Computed values

| compound | symmetry | theory | remark | result |
|---|---|---|---|---|
| Sr2AsBr | R-3m | DFT (r2SCAN) | - | average volume per atom 33.3 A^3/atom |
| HgMoN2 | P63/mmc | r2SCAN+rVV10 | - | theoretical density 10.79 g/cm3; energy relative to competing phases 189 meV per atom; cohesive energy of the solid 4.27 eV per atom; Fermi-level density of states 0.12 per eV per atom |
| Ba15FeP48 | P1 | r2SCAN+rVV10 | the magnetic order is undecided | total magnetic moment per atom 0.06 μB per atom |
| KAg₂PS₄ | #121 | r2SCAN+rVV10 | - | compression modulus 45 GPa |
| Ba₉Y₂Si₆O₂₄ | #148 | an optimally tuned hybrid (PBE-based) | - | tuned short-range exact-exchange mixing parameter 32.2 %; second central moment of the Wannier function used in the tuning procedure 1.06 Å² |
| Y₅AsSe₄ | #71 | r2SCAN+rVV10 | - | degree of elongation of the equilibrium particle shape 1; equilibrium crystal shape (ECS) flatness 1.004; average surface energy γ_avg of the Wulff particle 0.76 J/m2; formation energy at a particle size of 5 nm -1.863 eV per atom; sphericity of the Wulff shape 0.81 |
| Ca(OH)2 | P-3m1 | hybrid DFT (HSE06) | - | calculated energy band gap 6.13 eV |
| ordered Hf₀.₂₅Zr₀.₇₅N | #65 | DFT (r2SCAN) | - | shear modulus 161 GPa; elastic modulus 402 GPa |
| CaHf₂OsIr₂ | #164 | DFT (r2SCAN) | - | theoretical density 15.20 g/cm3; cohesive energy of the solid 6.83 eV per atom; Fermi-level density of states 0.285 per eV per atom |
| GaSe₂ | #12 | hybrid DFT (HSE06) | - | calculated energy band gap 0.85 eV |
| Zr₃Ge | #82 | DFT (r2SCAN) | - | theoretical density 6.79 g/cm3; energy relative to competing phases 25 meV per atom; cohesive energy of the solid 5.82 eV per atom; Fermi-level density of states 1.07 per eV per atom |
| Gd5Pt2Sb | I4/mcm | DFT (r2SCAN) | - | shear modulus 20 GPa; elastic modulus 55 GPa |